Within vdW-DF-cx, LiCuZr4Sb6 (I-42m) (-2% uniaxial strain along [110]) (remark: doubtful) is found to have an energy relative to the unstrained cell of 2.018 meV/atom. half-Heusler ScNiBi ((001) in-plane biaxial strain of -2.4%, no out-of-plane cell relaxation) was studied in DFT (PBEsol), where its energy relative to the unstrained cell equals 18.98 meV/atom and its mean in-plane stress, positive in tension equals -6.732 GPa. Within PET-OMat-S (machine-learned potential), Al3GaO6 (R3) (+2% biaxial strain in the (0001) plane, other dimensions held) is found to have an energy relative to the unstrained cell of 12.41 meV/atom and a mean in-plane stress, positive in tension of 10.48 GPa. Within DFT (PBE), B3 Ga4 P7 (Cm) (uniaxial strain ε = -1.5% along [001]) is found to have an energy relative to the unstrained cell of 2.628 meV/atom and a uniaxial stress, positive in tension of -3.377 GPa. ordered Mg0.5Zn0.5Te (P3m1) (ε_biax = +1.5% in the (11-20) plane) was studied in DFT (PBEsol), where its energy relative to the unstrained cell equals 2.999 meV/atom and its mean in-plane stress, positive in tension equals 1.080 GPa. cubic Y2O3 (Ia-3) (-1.2% biaxial strain in the (001) plane) was studied in MACE-MPA-0 (machine-learned potential), where its energy relative to the unstrained cell equals 3.017 meV/atom and its mean in-plane stress, positive in tension equals -2.657 GPa. Within Tersoff (force field), ordered Ge0.125Si0.875 (R3m) (ε_biax = -3% in the (0001) plane) is found to have an energy relative to the unstrained cell of 25.00 meV/atom and a mean in-plane stress, positive in tension of -6.758 GPa. Al1 Ga2 In1 O6 (R3) (ε_biax = -3% in the (0001) plane) was studied in DFT (PBE), where its energy relative to the unstrained cell equals 26.95 meV/atom and its mean in-plane stress, positive in tension equals -13.93 GPa. Within DFT (PBE), ordered Sn0.75Si0.25O2 (Cmmm) ((100) in-plane biaxial strain of +3%, no out-of-plane cell relaxation) (remark: doubtful) is found to have an energy relative to the unstrained cell of 29.76 meV/atom. Within MACE-MPA-0 (machine-learned potential), PtNi7Ge2Si6 (Pm) (+2.4% biaxial strain in the (010) plane, other dimensions held) is found to have an energy relative to the unstrained cell of 14.94 meV/atom and a mean in-plane stress, positive in tension of 7.229 GPa. ordered In0.4Ga0.6As (R3m) (ε_biax = -1% in the (0001) plane) was studied in DFT (PBE), where its energy relative to the unstrained cell equals 2.092 meV/atom and its mean in-plane stress, positive in tension equals -1.233 GPa. Mg5 O7 Zn2 (C2/m) (uniaxial strain ε = +3% along [010]) was studied in MACE-MPA-0+D3(BJ) (machine-learned potential), where its energy relative to the unstrained cell equals 5.230 meV/atom and its uniaxial stress, positive in tension equals 5.623 GPa.